Calculated properties

BaSr4Ca (space group Amm2)
functional: BEEF-vdW
remark: doubtful: it includes the strain energy of another functional's geometry
enthalpy of formation: 0.0 eV atom⁻¹

La4Bi3Te (space group P2/c)
functional: MS-PBEl
remark: doubtful: it includes the strain energy of another functional's geometry
enthalpy of formation: -1.3 eV atom⁻¹

Ti₂Si (space group I4/mcm)
functional: RPA@r²SCAN
enthalpy of formation: -0.6 eV atom⁻¹

Ba₄Ga₃Si (space group Pmm2)
functional: WC
remark: doubtful: it includes the strain energy of another functional's geometry
enthalpy of formation: -0.5 eV atom⁻¹

BSe (boron monoselenide) (space group F4̄3m)
functional: r²SCAN+rVV10
enthalpy of formation: 0.9 eV atom⁻¹

MgMn₂GeO₆ (space group R3)
functional: GGA-PBEsol
remark: not the ground state
enthalpy of formation: -1.9 eV atom⁻¹

ordered Mg₀.₅Zn₀.₅Se (space group I4̄2d)
functional: r²SCAN
enthalpy of formation: -1.1 eV atom⁻¹

Ag₂ZnSnS₃Te (space group Cm), Cm order with 50% unlike pairs
functional: LDA
remark: doubtful: it includes the strain energy of another functional's geometry
enthalpy of formation: -0.3 eV atom⁻¹

Co3Zn (space group Imm2)
functional: MACE-MPA-0 (machine-learned potential)
enthalpy of formation: 0.0 eV atom⁻¹

Nb₅Se₂ (space group I4/mmm)
functional: r²SCAN+D3(BJ)
enthalpy of formation: -0.5 eV atom⁻¹

Ga₆O (space group R3̄m)
functional: GAM
remark: doubtful: it includes the strain energy of another functional's geometry
enthalpy of formation: -0.3 eV atom⁻¹

Pb₃Ag₂Zn₂P₄ (space group P3̄m1)
functional: HSE
remark: doubtful: it includes the strain energy of another functional's geometry
enthalpy of formation: 0.0 eV atom⁻¹

Ru2Rh3Ag3 (space group Pmm2)
functional: GGA-PBEsol
enthalpy of formation: 0.4 eV atom⁻¹

Cu₂ScAlO₄ (space group R3̄m)
functional: r²SCAN
enthalpy of formation: -2.4 eV atom⁻¹

Fe2Ni9Ge (space group P4/mmm)
functional: BEEF-vdW
enthalpy of formation: -0.1 eV atom⁻¹

Ga₂B₂NP₃ (space group P3m1)
functional: HSE
remark: doubtful: it includes the strain energy of another functional's geometry
enthalpy of formation: 0.2 eV atom⁻¹